We ran r²SCAN on Li2BaSi (space group Pmmn, No. 59) (remark: metallic, and in good metals electrons carry most of the heat) and found that its bulk over shear modulus is 1.72, its longitudinal sound speed is 4.07 km/s, its transverse sound speed is 2.33 km/s, its mean sound speed is 2.59 km/s, its Debye temperature is 265 K and its minimum lattice thermal conductivity is 0.57 W/(m K).
When C14 PuOs2 is calculated with r²SCAN, the colour CIELAB (L*) is 83, the colour CIELAB (a*) is 0.00, the colour CIELAB (b*) is 2 and the colour CIELAB (C*) is 2.